GFN1-xTB (tight binding) gives wurtzite gallium phosphide (+1.5% biaxial strain in the (10-10) plane, other dimensions held) an energy relative to the unstrained cell of 5.097 meV/atom and a mean in-plane stress, positive in tension of 2.333 GPa. WC gives rhombohedral silver aluminum sulfide (R-3m, #166) (+1% biaxial strain in the (0001) plane) an energy relative to the unstrained cell of 1.628 meV/atom and a mean in-plane stress, positive in tension of 1.298 GPa. r2SCAN gives orthorhombic indium tantalate (Cmmm, #65) (+1.5% shear strain between [010] and [100]) an energy relative to the unstrained cell of 0.260 meV/atom and a shear stress of 0.450 GPa. LDA gives tetragonal NiSc2Mg2 (I4/mmm, #139) (-2% biaxial strain in the (001) plane) (remark: doubtful) an energy relative to the unstrained cell of 3.955 meV/atom. PBEsol gives FrTl2NbS4 (I-42m) (-1.6% uniaxial strain along [110]) an energy relative to the unstrained cell of 0.018 meV/atom and a uniaxial stress, positive in tension of -0.016 GPa. OFR2 predicts that tetragonal Nb2HfN (P4/nmm, #129) (+2% biaxial strain in the (001) plane) has an energy relative to the unstrained cell of 10.26 meV/atom and a mean in-plane stress, positive in tension of 5.597 GPa. PET-OMAD-S+D3(BJ) (machine-learned potential) predicts that WAlO4 (C2/m) (-2% biaxial strain in the (001) plane) has an energy relative to the unstrained cell of 9.882 meV/atom and a mean in-plane stress, positive in tension of -7.791 GPa. PET-OMat-S (machine-learned potential) predicts that trigonal WAl2O6 (P-31m, #162) (-3.6% biaxial strain in the (0001) plane) has an energy relative to the unstrained cell of 37.77 meV/atom and a mean in-plane stress, positive in tension of -18.15 GPa. mBEEF gives orthorhombic Ca2RbCl5 (Immm, #71) (+1.2% shear strain between [010] and [100]) an energy relative to the unstrained cell of 0.035 meV/atom and a shear stress of 0.056 GPa. PBEsol predicts that trigonal ZnMg5S2Te4 (P3m1, #156) (-1.2% biaxial strain in the (0001) plane) has an energy relative to the unstrained cell of 2.035 meV/atom and a mean in-plane stress, positive in tension of -0.962 GPa. PBEsol predicts that chalcopyrite BeGeN2 (+0.8% biaxial strain in the (001) plane) has an energy relative to the unstrained cell of 1.138 meV/atom and a mean in-plane stress, positive in tension of 2.684 GPa. OFR2 predicts that tetragonal ordered MgS0.4Te0.6 (I-4m2, #119) (+5.4% shear strain between [110] and [001]) has an energy relative to the unstrained cell of 5.015 meV/atom and a shear stress of 1.077 GPa. r2SCAN gives Al2O3 (Cmc21) (+3% biaxial strain in the (001) plane) an energy relative to the unstrained cell of 18.11 meV/atom and a mean in-plane stress, positive in tension of 7.538 GPa. r²SCAN+D3(BJ) gives monoclinic SiSSe (C2/m, #12) (-4.5% biaxial strain in the (001) plane, other dimensions held) an energy relative to the unstrained cell of 27.35 meV/atom and a mean in-plane stress, positive in tension of -4.117 GPa. HSE06 predicts that Heusler Fe2MnSi (-1.6% biaxial strain in the (110) plane) (remark: doubtful) has an energy relative to the unstrained cell of -79.26 meV/atom and a mean in-plane stress, positive in tension of -4.522 GPa. PBEsol predicts that LaSc5O9 (Cm) (-1.6% uniaxial strain along [010]) has an energy relative to the unstrained cell of 2.078 meV/atom and a uniaxial stress, positive in tension of -3.568 GPa. PBEsol predicts that CsKSb2SSe3 (P1) (-0.75% biaxial strain in the (001) plane) has an energy relative to the unstrained cell of 0.236 meV/atom and a mean in-plane stress, positive in tension of -0.142 GPa. GFN1-xTB (tight binding) gives SiSn (P-6m2) (-1% biaxial strain in the (0001) plane) an energy relative to the unstrained cell of 2.046 meV/atom and a mean in-plane stress, positive in tension of -1.191 GPa. PBEsol+D3 predicts that tetragonal CuLa2LiO2S2 (P-4m2, #115) (-1.6% biaxial strain in the (100) plane) has an energy relative to the unstrained cell of 4.648 meV/atom and a mean in-plane stress, positive in tension of -2.964 GPa. N12 gives hexagonal IrLu (P63/mmc, #194) (-2.4% uniaxial strain along [0001]) (remark: doubtful) an energy relative to the unstrained cell of 3.243 meV/atom. PBEsol gives strontium carbide-I (-4.5% biaxial strain in the (001) plane) an energy relative to the unstrained cell of 34.26 meV/atom and a mean in-plane stress, positive in tension of -7.230 GPa. PET-OMAD-S (machine-learned potential) predicts that rhombohedral silver indium selenide (R-3m, #166) (+0.75% uniaxial strain along [1-100]) has an energy relative to the unstrained cell of 0.235 meV/atom and a uniaxial stress, positive in tension of 0.476 GPa. PBEsol gives pyroxene-type GaBiO3 (+1.5% biaxial strain in the (010) plane) an energy relative to the unstrained cell of 2.201 meV/atom and a mean in-plane stress, positive in tension of 1.659 GPa. r2SCAN predicts that Mg3ZnO4 (R-3m) (-1.6% uniaxial strain along [1-100]) has an energy relative to the unstrained cell of 2.419 meV/atom and a uniaxial stress, positive in tension of -5.025 GPa. PET-MAD-S 1.6 (machine-learned potential) predicts that trigonal AlLiRb2F6 (P-3m1, #164) (-3% biaxial strain in the (11-20) plane, other dimensions held) has an energy relative to the unstrained cell of 7.803 meV/atom and a mean in-plane stress, positive in tension of -3.105 GPa. PBEsol gives ferroelectric lithium tantalate (R3c, #161) (-3% uniaxial strain along [0001]) an energy relative to the unstrained cell of 6.658 meV/atom and a uniaxial stress, positive in tension of -6.682 GPa. r2SCAN gives tetragonal ordered Cd0.5Zn0.5Se (P-4m2, #115) (+2% biaxial strain in the (001) plane) an energy relative to the unstrained cell of 3.177 meV/atom and a mean in-plane stress, positive in tension of 1.110 GPa. MACE-MPA-0 (machine-learned potential) predicts that CaF2-type nickel disilicide (+1.5% biaxial strain in the (110) plane) has an energy relative to the unstrained cell of 3.912 meV/atom and a mean in-plane stress, positive in tension of 3.011 GPa. r²SCAN+D3(BJ)-ATM gives rock-salt calcium oxide (Fm-3m, #225) (+0.8% biaxial strain in the (111) plane) an energy relative to the unstrained cell of 1.356 meV/atom and a mean in-plane stress, positive in tension of 1.972 GPa. PBEsol predicts that orthorhombic cadmium stannate (Pbam, #55) (+2.4% shear strain between [001] and [010]) has an energy relative to the unstrained cell of 1.194 meV/atom and a shear stress of 1.261 GPa. B3LYP predicts that CaSnS2 (P4/mmm) (+3% biaxial strain in the (001) plane, other dimensions held) has an energy relative to the unstrained cell of 16.54 meV/atom and a mean in-plane stress, positive in tension of 3.452 GPa. rev-vdW-DF2 predicts that rhombohedral TaAg3SSe3 (R3m, #160) (-1.5% biaxial strain in the (0001) plane) has an energy relative to the unstrained cell of 0.983 meV/atom and a mean in-plane stress, positive in tension of -0.352 GPa.